Simulation summary

formula & case & theory & remark & EB(Hf 4f7/2) (adsorbate-free surface E_vac = 0, calibrated to one experimental line) [eV] \\
\hline
pristine (001) facet of m-HfO₂ & surface Hf atom (bonded to 6 O; 0.8 Å below the adsorbate-free surface's top heavy atom) beside intact adsorbed SiMe3Cl, coverage 0.95 per nm² & r²SCAN ΔSCF on r²SCAN+rVV10 geometries & its lab check passed, but had no case like this; the surface is metastable, as it has a lower form; its calibration, in a metal, may not carry over; at best metastable, as a reacted form is lower; a bond of the surface opens; less sure for a transition metal in a compound & 21.90 \\